When W-site Li in amorphous Ru46W28N26 (mean over sites) is calculated with r²SCAN (remark: a learned potential made the glass), the electrons lost by Li according to Bader charge analysis is 0.86 e, the volume assigned to lithium by Bader partitioning of the charge density is 3.0 Å^3, the atomic magnetic moment of Li is 0 μ_B and the nearest-neighbour distance from Li is 1.96 Å.
When a lithium interstitial (Li_i) in ZrB2 (#191) is calculated with r²SCAN, the QTAIM atomic charge q(Li) is 0.76 e, the Li magnetic moment is 0 μ_B, the relaxation volume ΔV_rel is 9.3 Å^3, the shortest Li-B interatomic distance is 1.89 Å and the shortest Li-Zr interatomic distance is 2.05 Å.
When interstitial Li in amorphous Ni50Ta50 (relaxed from the largest voids, mean over sites) is calculated with r²SCAN (remark: a learned potential made the glass), the QB(Li) at the TS of the lowest-Ea hop is 0.79 e, the volume assigned to lithium by Bader partitioning at the transition state of the lowest-activation-energy hop is 2.6 Å^3, the on-site magnetic moment of lithium at the saddle point of the lowest-activation-energy hop is 0 μ_B and the shortest interatomic distance to Li at the saddle point of the minimum-barrier jump is 2.04 Å.
When titanium-site lithium (Li_Ti) in Ti3SiC2 (#194) (the lowest of the inequivalent sites) is calculated with r²SCAN, the QTAIM atomic charge q(Li) is 0.86 e, the Li magnetic moment is 0 μ_B, the relaxation volume ΔV_rel is 1.1 Å^3, the shortest Li-C interatomic distance is 2.11 Å and the shortest Li-Si interatomic distance is 2.73 Å.